## Ag₂TeO₃ (space group P2₁/c, monoclinic)
DFT (r2SCAN) results
occupation n_2p per O atom: 5.0
centre of gravity of the occupied O 2p states with respect to the top of the valence band: -3.43 eV

## Au8Zn (space group Immm)
DFT (r2SCAN) results
occupation n_5d per Au atom: 9.8
gold 5d band centre (filled states only, Fermi level at zero): -4.49 eV
occupation n_3d per Zn atom: 10
zinc 3d band centre (filled states only, Fermi level at zero): -7.80 eV

## Am₄FeOS₆ (space group P6₃mc, hexagonal)
DFT (r2SCAN) results
occupation n_3d per Fe atom: 6.2
iron 3d band centre (filled states only, Fermi level at zero): -4.25 eV
occupation n_6d per Am atom: 1.4
americium 6d band centre (filled states only, Fermi level at zero): -3.43 eV
occupation n_5f per Am atom: 6.4
americium 5f band centre (filled states only, Fermi level at zero): -0.72 eV

## CaLaAsTe (space group R3m)
r²SCAN+rVV10 results
occupation n_5d per La atom: 1.9
occupation n_4f per La atom: 0.2
centre of gravity of the occupied La 4f states with respect to the top of the valence band: -0.94 eV
occupation n_4s per As atom: 1.6
centre of gravity of the occupied As 4s states with respect to the top of the valence band: -9.13 eV
occupation n_4p per As atom: 4.3

## La2ZnIn3 (space group Pmm2)
DFT (r2SCAN) results
occupation n_5d per La atom: 2.3
lanthanum 5d band centre (filled states only, Fermi level at zero): -1.75 eV
occupation n_4f per La atom: 0.1
lanthanum 4f band centre (filled states only, Fermi level at zero): -1.34 eV
occupation n_3d per Zn atom: 9.9
zinc 3d band centre (filled states only, Fermi level at zero): -7.39 eV

## Ba2LaGaS5 (space group Cmc21)
r²SCAN+rVV10 results
occupation n_5p per Ba atom: 6.0
centre of gravity of the occupied Ba 5p states with respect to the top of the valence band: -11.58 eV
occupation n_5d per La atom: 1.8
occupation n_4f per La atom: 0.2
centre of gravity of the occupied La 4f states with respect to the top of the valence band: -0.82 eV
occupation n_4s per Ga atom: 1.0

## AgBa₃As₄ (space group Immm, orthorhombic)
r²SCAN+rVV10 results
occupation n_5p per Ba atom: 6.0
barium 5p band centre (filled states only, Fermi level at zero): -13.57 eV
occupation n_4d per Ag atom: 9.8
silver 4d band centre (filled states only, Fermi level at zero): -4.79 eV
occupation n_4s per As atom: 1.8
arsenic 4s band centre (filled states only, Fermi level at zero): -10.36 eV

## K3GdAt6 (space group C2)
r²SCAN+rVV10 results
occupation n_3p per K atom: 6.0
centre of gravity of the occupied K 3p states with respect to the top of the valence band: -12.87 eV
occupation n_5d per Gd atom: 1.8
centre of gravity of the occupied Gd 5d states with respect to the top of the valence band: -1.74 eV
occupation n_4f per Gd atom: 7.1
centre of gravity of the occupied Gd 4f states with respect to the top of the valence band: -4.76 eV

## BaHg2 (space group P6/mmm)
DFT (r2SCAN) results
occupation n_5p per Ba atom: 6.0
barium 5p band centre (filled states only, Fermi level at zero): -14.32 eV
occupation n_5d per Hg atom: 10
mercury 5d band centre (filled states only, Fermi level at zero): -7.59 eV

## Ba2CdUO6 (space group Fm-3m)
DFT (r2SCAN) results
occupation n_5f per U atom: 2.5
centre of gravity of the occupied U 5f states with respect to the top of the valence band: -2.10 eV
occupation n_2p per O atom: 4.9
centre of gravity of the occupied O 2p states with respect to the top of the valence band: -2.18 eV

## Zn₂Rh₄FeZr (space group P4/mmm, tetragonal)
DFT (r2SCAN) results
occupation n_3d per Zn atom: 10
zinc 3d band centre (filled states only, Fermi level at zero): -6.94 eV

## ordered Cs₀.₅Rb₀.₅AlBr₄ (space group R3̄, rhombohedral)
r²SCAN+rVV10 results
occupation n_5p per Cs atom: 6.0
centre of gravity of the occupied Cs 5p states with respect to the top of the valence band: -6.20 eV
occupation n_4p per Rb atom: 6.0
centre of gravity of the occupied Rb 4p states with respect to the top of the valence band: -8.97 eV
occupation n_3p per Al atom: 1.6
occupation n_4p per Br atom: 5.5

## Re₂CuAgO₈ (space group C2/m, monoclinic)
r²SCAN+rVV10 results
occupation n_4d per Ag atom: 9.8
centre of gravity of the occupied Ag 4d states with respect to the top of the valence band: -3.74 eV
occupation n_3d per Cu atom: 9.6
centre of gravity of the occupied Cu 3d states with respect to the top of the valence band: -1.00 eV
occupation n_5d per Re atom: 3.9
centre of gravity of the occupied Re 5d states with respect to the top of the valence band: -7.26 eV

## NiHg₂TeO₆ (space group R3̄, rhombohedral)
r²SCAN+U results
occupation n_5p per Te atom: 1.2
centre of gravity of the occupied Te 5p states with respect to the top of the valence band: -5.70 eV
occupation n_2p per O atom: 5.1
centre of gravity of the occupied O 2p states with respect to the top of the valence band: -2.74 eV

## IrRhSe₆ (space group P1̄, triclinic)
DFT (r2SCAN) results
occupation n_4d per Rh atom: 8.0
rhodium 4d band centre (filled states only, Fermi level at zero): -3.13 eV
occupation n_5d per Ir atom: 7.7
iridium 5d band centre (filled states only, Fermi level at zero): -3.31 eV
occupation n_4p per Se atom: 4.1
selenium 4p band centre (filled states only, Fermi level at zero): -3.92 eV

## C₁₉H₁₅NO₅ (space group P1̄, triclinic)
r²SCAN+rVV10 results
occupation n_2p per N atom: 3.2
centre of gravity of the occupied N 2p states with respect to the top of the valence band: -6.46 eV

## Sn₄Al₃MgBa₂ (space group P4̄m2, tetragonal)
DFT (r2SCAN) results
occupation n_5p per Sn atom: 3.3
tin 5p band centre (filled states only, Fermi level at zero): -2.85 eV

## Ba2Pt2Ga (space group C2/c)
DFT (r2SCAN) results
occupation n_4p per Ga atom: 2.6
gallium 4p band centre (filled states only, Fermi level at zero): -2.50 eV

## Zn₄P₆N₁₂Se (space group I4̄3m, cubic)
DFT (r2SCAN) results
occupation n_3d per Zn atom: 10
centre of gravity of the occupied Zn 3d states with respect to the top of the valence band: -4.98 eV
occupation n_3p per P atom: 1.4
centre of gravity of the occupied P 3p states with respect to the top of the valence band: -6.70 eV
occupation n_2p per N atom: 4.5
centre of gravity of the occupied N 2p states with respect to the top of the valence band: -3.54 eV

## U₃Tl₂Te₆ (space group C2/m, monoclinic)
r²SCAN+rVV10 results
occupation n_5s per Te atom: 1.7
tellurium 5s band centre (filled states only, Fermi level at zero): -10.98 eV
occupation n_5p per Te atom: 4.3
tellurium 5p band centre (filled states only, Fermi level at zero): -2.54 eV

## CoAl4B2O10 (space group P21/c)
r²SCAN+U results
occupation n_3d per Co atom: 7.2
centre of gravity of the occupied Co 3d states with respect to the top of the valence band: -2.32 eV
occupation n_3p per Al atom: 0.7
centre of gravity of the occupied Al 3p states with respect to the top of the valence band: -4.86 eV
occupation n_2p per B atom: 1.0
centre of gravity of the occupied B 2p states with respect to the top of the valence band: -6.22 eV

## AlTm (space group Pbcm, orthorhombic)
DFT (r2SCAN) results
occupation n_5d per Tm atom: 2.1
thulium 5d band centre (filled states only, Fermi level at zero): -1.76 eV
occupation n_3p per Al atom: 2.3
aluminum 3p band centre (filled states only, Fermi level at zero): -2.49 eV

## CH₄N₅Cl (space group Cc, monoclinic)
r²SCAN+rVV10 results
occupation n_2p per C atom: 1.7
centre of gravity of the occupied C 2p states with respect to the top of the valence band: -6.26 eV
occupation n_1s per H atom: 0.5
centre of gravity of the occupied H 1s states with respect to the top of the valence band: -7.21 eV
occupation n_2p per N atom: 3.3
centre of gravity of the occupied N 2p states with respect to the top of the valence band: -5.00 eV

## SrMg2Ag2 (space group I4/mmm)
DFT (r2SCAN) results
occupation n_4d per Ag atom: 9.9
silver 4d band centre (filled states only, Fermi level at zero): -5.23 eV

## BiAg₃Se₃ (space group R3c, rhombohedral)
r²SCAN+rVV10 results
occupation n_4d per Ag atom: 9.8
centre of gravity of the occupied Ag 4d states with respect to the top of the valence band: -4.24 eV
occupation n_6s per Bi atom: 1.9
centre of gravity of the occupied Bi 6s states with respect to the top of the valence band: -11.23 eV
occupation n_6p per Bi atom: 2.4
occupation n_4p per Se atom: 4.7

## Fe₂AgBa₃O₉ (space group P3̄m1, trigonal)
r²SCAN+U results
occupation n_2p per O atom: 5.1
oxygen 2p band centre (filled states only, Fermi level at zero): -2.03 eV

## LiCdNbO4 (space group Cmcm)
DFT (r2SCAN) results
occupation n_4d per Cd atom: 9.9
centre of gravity of the occupied Cd 4d states with respect to the top of the valence band: -5.98 eV
occupation n_4d per Nb atom: 2.7
centre of gravity of the occupied Nb 4d states with respect to the top of the valence band: -2.99 eV
occupation n_2p per O atom: 5.0
centre of gravity of the occupied O 2p states with respect to the top of the valence band: -1.92 eV

## RhPt6Al (space group P4/mmm)
DFT (r2SCAN) results
occupation n_4d per Rh atom: 8.2
rhodium 4d band centre (filled states only, Fermi level at zero): -2.71 eV
occupation n_5d per Pt atom: 8.9
platinum 5d band centre (filled states only, Fermi level at zero): -3.66 eV
occupation n_3p per Al atom: 2.1
aluminum 3p band centre (filled states only, Fermi level at zero): -5.11 eV

## Cu₄MgCa₂Si₃ (space group P4̄m2, tetragonal)
DFT (r2SCAN) results
occupation n_3d per Cu atom: 9.7
copper 3d band centre (filled states only, Fermi level at zero): -3.59 eV
occupation n_3p per Si atom: 3.7
silicon 3p band centre (filled states only, Fermi level at zero): -2.88 eV

## La6Ir2Pt (space group P-31m)
DFT (r2SCAN) results
occupation n_5d per La atom: 2.0
lanthanum 5d band centre (filled states only, Fermi level at zero): -2.13 eV
occupation n_4f per La atom: 0.2
lanthanum 4f band centre (filled states only, Fermi level at zero): -2.38 eV
occupation n_5d per Ir atom: 8.0
iridium 5d band centre (filled states only, Fermi level at zero): -2.96 eV

## InMnMgO₄ (space group P4₁22, tetragonal)
r²SCAN+U results
occupation n_2p per O atom: 5.1
centre of gravity of the occupied O 2p states with respect to the top of the valence band: -3.44 eV

## C₈H₈ClCuN₂ (space group P1̄, triclinic)
r²SCAN+rVV10 results
occupation n_2p per C atom: 2.8
centre of gravity of the occupied C 2p states with respect to the top of the valence band: -5.61 eV
occupation n_3p per Cl atom: 5.6
centre of gravity of the occupied Cl 3p states with respect to the top of the valence band: -3.01 eV